Computed values

We ran DFT (r2SCAN) on La2YNi2 (Cmmm) and found that its elastic constant (C44) is 10.4 GPa, its elastic constant (C55) is 14.6 GPa and its elastic constant (C66) is 25.3 GPa.
We ran DFT (r2SCAN) on Al2Zn3 (R-3m) and found that its interband ε2 (3 eV) is 11 and its interband ε2 (5 eV) is 1.7.
We ran r2SCAN+rVV10 on Sr3Ni2Sb4 (C2/m) and found that its plasma frequency is 1.34 eV, its rms Fermi velocity is 2.67 ×10⁵ m/s, its resistivity times mean free path is 83.1 ×10⁻¹⁶ Ω m², its lowest plasma frequency is 0.84 eV, its highest plasma frequency is 1.58 eV and its resistivity times mean free path along best axis is 62.7 ×10⁻¹⁶ Ω m².
We ran DFT (r2SCAN) on CaRh3Sn2 (P6mm) and found that its interband ε2 (3 eV) is 6.7 and its interband ε2 (5 eV) is 7.6.
We ran r2SCAN+U on CrF6Ir (R-3) and found that its bulk over shear modulus is 1.52, its longitudinal sound speed is 4.05 km/s, its transverse sound speed is 2.40 km/s, its mean sound speed is 2.66 km/s, its Debye temperature is 347 K and its minimum lattice thermal conductivity is 0.95 W/(m K).
When Sr3CrN4 (Pnma) is calculated with DFT (r2SCAN), the mean Bader basin volume (Sr) is 17.0 Å³, the mean Bader basin volume (Cr) is 7.6 Å³ and the mean Bader basin volume (N) is 16.7 Å³.
When CoFeSi2Zr (I-4m2) is calculated with DFT (r2SCAN), the mean interband ε2 from 800 to 2500 nm is 28.
We ran DFT (r2SCAN) on Rb12Au6O (R-3) and found that its mean Bader basin volume (Rb) is 37.4 Å³, its mean Bader basin volume (Au) is 62.3 Å³ and its mean Bader basin volume (O) is 23.1 Å³.
We ran r2SCAN+rVV10 shifted to the HSE06 gap on Na3Te6Ti2V (C2/m) and found that its refractive index at 589 nm (nearly perpendicular to the bc plane) is 3.03, its refractive index at 589 nm (along b) is 3.01 and its refractive index at 589 nm (at 7° from c) is 3.32.
We ran r2SCAN+U on CrO3Tl (Pnma) and found that its sizes of spin moments (with spin-orbit coupling, Cr) is 2.41 μB.
We ran DFT (r2SCAN) on Ir3PtRh3 (R-3) and found that its states at the Fermi level per eV per atom of its element (Rh 4d) is 1.10, its states at the Fermi level per eV per atom of its element (Ir 5d) is 1.05 and its states at the Fermi level per eV per atom of its element (Pt 5d) is 0.73.
When Ag(OH)F (P212121) is calculated with DFT (r2SCAN), the nearest neighbours (O–H) is 1.00 Å, the nearest neighbours (H–F) is 1.57 Å and the nearest neighbours (Ag–F) is 2.12 Å.
When InScTi (Cmcm) is calculated with DFT (r2SCAN), the elastic constant (C44) is 35.0 GPa, the elastic constant (C55) is 75.7 GPa and the elastic constant (C66) is 34.3 GPa.
When CaFGe (R-3m) is calculated with DFT (r2SCAN), the bulk over shear modulus is 1.53, the longitudinal sound speed is 5.62 km/s, the transverse sound speed is 3.32 km/s, the mean sound speed is 3.68 km/s, the Debye temperature is 415 K and the minimum lattice thermal conductivity is 0.98 W/(m K).
We ran DFT (r2SCAN) on PdY6Zn (I4/mmm) (remark: metallic, and in good metals electrons carry most of the heat) and found that its bulk over shear modulus is 1.88, its longitudinal sound speed is 4.09 km/s, its transverse sound speed is 2.28 km/s, its mean sound speed is 2.54 km/s, its Debye temperature is 249 K and its minimum lattice thermal conductivity is 0.52 W/(m K).
When K2MnTe2 (Ibam) is calculated with DFT (r2SCAN), the mean spins with what they induce (Mn) is 4.87 μB.
We ran r2SCAN+rVV10 shifted to the HSE06 gap on C10H9O3N2Cl·H2O (P1) and found that its refractive index at 589 nm (at 22° from c) is 1.53, its refractive index at 589 nm (at 39° from b) is 1.87 and its refractive index at 589 nm (at 32° from a) is 2.20.
When Ga2HfPd4Sc (P-6m2) is calculated with DFT (r2SCAN), the mean interband ε2 from 800 to 2500 nm is 25.
We ran r2SCAN+rVV10 shifted to the HSE06 gap on C22H24Cl2Cu2F2N4O12 (P-1) and found that its refractive index at long wavelengths is 1.80, its electronic permittivity is 3.23, its refractive index at 589 nm is 1.86, its birefringence at long wavelengths is 0.385, its birefringence at 589 nm is 0.456 and its Abbe number is 13.
When NdPdCd2 (Cmcm) is calculated with DFT (r2SCAN), the states at the Fermi level is 0.40 per eV per atom.
We ran DFT (r2SCAN) on LaRuSn (Pnma) and found that its states at the Fermi level is 0.61 per eV per atom.
When CaGe2NiSi (I4mm) is calculated with DFT (r2SCAN), the permittivity at 633 nm (ε1) is 3.0 and the permittivity at 633 nm (ε2) is 16.
We ran r2SCAN+rVV10 on Fr5H8Rb3 (R-3m) and found that its mean Bader basin volume (Fr) is 46.0 Å³, its mean Bader basin volume (Rb) is 32.4 Å³ and its mean Bader basin volume (H) is 19.9 Å³.
When Cl4CsOTa (C2) is calculated with r2SCAN+rVV10, the energy above hull is 25 meV/atom, the cohesive energy is 4.66 eV/atom, the density is 4.38 g/cm³ and the formation energy with spin-orbit coupling is -2.201 eV/atom.
We ran r2SCAN+rVV10 on C7H7ClCoN2O4 (C2/c) and found that its electron mass within layers is 7.4 m_e, its electron density of states mass is 8.0 m_e, its effective density of conduction states at 300 K is 5.7e+20 per cm³, its distance to the next conduction band of its spin is 0.09 eV, its distance to the conduction bottom of the other spin is 1.47 eV and its hole mass is 19 m_e.
When Co2Ge2Zr (I4/mmm) is calculated with DFT (r2SCAN), the shear modulus is 76.8 GPa, the Young's modulus is 198 GPa, the Poisson ratio is 0.29, the density is 8.08 g/cm³, the hydrostatic bulk modulus is 157 GPa and the universal anisotropy index is 0.14.
When Ca3F2O12Ta4 (R-3m) is calculated with DFT (r2SCAN), the bulk over shear modulus is 1.48, the longitudinal sound speed is 6.60 km/s, the transverse sound speed is 3.93 km/s, the mean sound speed is 4.35 km/s, the Debye temperature is 545 K and the minimum lattice thermal conductivity is 1.4 W/(m K).
We ran DFT (r2SCAN) on double perovskite EuO6RuSr2 and found that its bulk over shear modulus is 2.36, its longitudinal sound speed is 5.96 km/s, its transverse sound speed is 3.10 km/s, its mean sound speed is 3.47 km/s, its Debye temperature is 429 K and its minimum lattice thermal conductivity is 1.2 W/(m K).
We ran DFT (r2SCAN) on Ba4HgIn (P4/mmm) and found that its nearest neighbours (Ba–Hg) is 3.58 Å and its nearest neighbours (Ba–In) is 3.63 Å.
When C3Sc2Y4Zn3 (C2/c) is calculated with DFT (r2SCAN), the states at the Fermi level per eV per atom of its element (Y 4d) is 0.88, the states at the Fermi level per eV per atom of its element (Sc 3d) is 0.93, the states at the Fermi level per eV per atom of its element (Zn 3d) is 0.010 and the states at the Fermi level per eV per atom of its element (C 2p) is 0.10.
We ran DFT (r2SCAN) on Sc12Co5Sb (Immm) and found that its states at the Fermi level per eV per atom of its element (Sc 3d) is 0.52, its states at the Fermi level per eV per atom of its element (Co 3d) is 0.35, its states at the Fermi level per eV per atom of its element (Sb 5s) is 0.007 and its states at the Fermi level per eV per atom of its element (Sb 5p) is 0.080.
When C15Os5Tb12 (P-62m) is calculated with DFT (r2SCAN), the energy of formation is -0.5 eV per atom.